Computed values

DFT-HSE06 predicts that Ga substituting for Si in Cs2SiF6 (Fm-3m) (1 in 4) has a calculated widest gap near the Fermi level of 8.405 eV, a calculated gap between filled and empty levels of 0.685 eV, a net spin moment of the cell of 1 μB and a largest spin moment on one atom of 0.159 μB. DFT-r2SCAN gives Ti2TaNbC4(110) (P4mm, #99) (8.8 Å film) a work function of 3.82 eV. DFT-PBEsol gives PtZnCo7 (Imm2, #44) (remark: doubtful) an energy of mixing from PtZn8 and PtCo8 in the I4/mmm structure of 3.366 meV/atom. PET-OMAD-S (machine-learned potential) predicts that a neutral Al vacancy (site 1 of 2) in Y5InAl4 (P4/mmm) (40-atom cell, from the pure elements) has a formation energy of 1.28 eV. DFT-r2SCAN gives a neutral oxygen interstitial in NaGaGeO4 (I-4, #82) (35-atom cell) a calculated widest gap near the Fermi level of 3.345 eV and a calculated gap between filled and empty levels of 3.345 eV. DFT-PBEsol gives CsNiC2N2Br (I4/mmm, #139) a bulk modulus of 39 GPa. DFT-r2SCAN predicts that platinum on the aluminum site in Nb2AlC MAX phase (1 in 8) has a density of states within about 0.4 eV of the Fermi level of 0.398 states/eV per atom. DFT-r2SCAN gives a neutral lithium interstitial in InGa5P6 (Pm, #6) (24-atom cell, from the pure elements) a formation energy of 0.74 eV. DFT-r2SCAN predicts that ytterbium oxyselenide (P-3m1, #164) (remark: doubtful: two programs disagree under PBEsol; 4f levels left out) has a calculated band gap of 2.53 eV. HSE06+D3(BJ) predicts that a two-dimensional structure of NbMn2S6 (C2/m, #12) (1 layer) has a work function of 5.40 eV. DFT-HSE06 predicts that KNaCu2Te2(11-20) (P-3m1, #164) (6.6 Å film) has a calculated smallest direct gap of 2.431 eV. HSEsol predicts that Cs3Ag2Cl3IBr (I-4m2, #119) has a calculated band gap of 2.70 eV. DFT-HSE06 gives Cs2PdS2 (Cmc21, #36) a calculated smallest direct gap of 2.543 eV. DFT-HSE06 gives Cs3K2AgSb2(11-20) (R-3m, #166) (9.3 Å film) an electron affinity of 2.10 eV. DFT-HSE06 predicts that a neutral Zr-on-Hf antisite in HfZrGe2O8 (Pm) (48-atom cell) has a calculated widest gap near the Fermi level of 3.902 eV and a calculated gap between filled and empty levels of 3.902 eV. DFT-HSE06 predicts that a neutral P vacancy (site 3 of 6) in Ga2AlP3 (Cm) (36-atom cell, from the pure elements) (remark: doubtful: it includes the strain energy of another functional's geometry) has a formation energy of 4.09 eV. DFT-r2SCAN predicts that CeCoSb2(100) (P4/nmm, #129) (4.3 Å film) (remark: doubtful: it includes the strain energy of another functional's geometry) has a surface energy of 0.85 J/m². DFT-PBEsol gives CrIrPt2 (P4/mmm, #123) a lattice constant a of 3.815 Å and a lattice constant c of 3.862 Å. SCAN gives hafnium on the scandium site in ScTiMn4 (F-43m, #216) (1 in 4) (remark: doubtful) a density of states within about 0.4 eV of the Fermi level of 0.669 states/eV per atom, a spin polarisation near the Fermi level of 16.72 %, a net spin moment of the cell of 14.29 μB and a largest spin moment on one atom of 1.319 μB. rev-vdW-DF2 gives Sb4TeSe5 (Cm) a shear modulus (Hill average) of 22.72 GPa, a Young's modulus (Hill average) of 56.43 GPa, a highest zone-centre vibration of the computed cell of 195.3 cm⁻¹, an energy of mixing from Sb2Te3 and Sb2Se3 in the R-3m structure of -2.547 meV/atom and a Poisson's ratio (Hill average) of 0.242. DFT-r2SCAN predicts that LaPtGa3 (Fmm2, #42) has a lattice constant c of 10.51 Å, a density of 8.989 g/cm³, a mean distance to the nearest neighbour of 2.635 Å and a mean distance from Ga to its 4 nearest neighbours of 2.608 Å. r2SCAN+D3(BJ) predicts that a two-dimensional structure of titanium dichloride (R3m, #160) (4 layers) (remark: doubtful) has an ionization potential of 4.37 eV. DFT-HSE06 predicts that a neutral carbon interstitial in Sc4Ni5Zn (P4/mmm, #123) (40-atom cell, from the pure elements) (remark: doubtful: it includes the strain energy of another functional's geometry) has a formation energy of -0.40 eV. DFT-HSE06 predicts that Ca2Cu3ZnGe4 (P-4m2, #115) has a density of states within about 0.4 eV of the Fermi level of 0.270 states/eV per atom.